Computed values

a C vacancy with added 3 H near the interface of nitrided SiO2 on the polar faces of 4H-SiC, 3.8 Å into the 4H-SiC from interface 1, the Si face, (0001), of 4H-SiC against nitrided SiO2 by r²SCAN (remark: one site in one model; a metastable level in HSE06; the same calculation in HSE06 missed its lab check) => transition level above valence band of 4H-SiC (+3/+2) 0.69 eV